DFT results

formula	symmetry	case	functional	remark	result
Ga2SiS	I-42d	-	DFT-PBEsol	-	minimum optical phonon frequency ω_min at the Γ point (imaginary modes negative) 78.78 cm^-1; one-third of the trace of the high-frequency dielectric tensor 12.07; long-wavelength refractive index n_∞ averaged over polarisation directions 3.474
F6GeInNa	P312	-	DFT (r2SCAN)	-	minimum optical phonon frequency ω_min at the Γ point (imaginary modes negative) 38.65 cm^-1; one-third of the trace of the high-frequency dielectric tensor 2.313; long-wavelength refractive index n_∞ averaged over polarisation directions 1.521; n_e − n_o 0.019
Mg2Pd3Sc	P4/mmm	-	DFT-PBEsol	-	minimum optical phonon frequency ω_min at the Γ point (imaginary modes negative) 90.02 cm^-1
AsCuInO4	I-4	-	DFT-PBEsol	-	minimum optical phonon frequency ω_min at the Γ point (imaginary modes negative) 52.06 cm^-1
Na2SnAs2	P-3m1	-	PET-OMat-S (machine-learned potential)	-	minimum optical phonon frequency ω_min at the Γ point (imaginary modes negative) 94.55 cm^-1
Ag2Fe2SeTe3	C2	-	MACE-MPA-0 (machine-learned potential)	not the ground state	minimum optical phonon frequency ω_min at the Γ point (imaginary modes negative) 38.18 cm^-1
chalcopyrite cadmium germanium diphosphide	I-42d	-3% biaxial strain in the (110) plane, other dimensions held	DFT-PBEsol	-	minimum optical phonon frequency ω_min at the Γ point (imaginary modes negative) 49.84 cm^-1
Hg2Zn3SeTe4	R3m	-	PET-OMAD-S+D3(BJ) (machine-learned potential)	-	minimum optical phonon frequency ω_min at the Γ point (imaginary modes negative) 13.95 cm^-1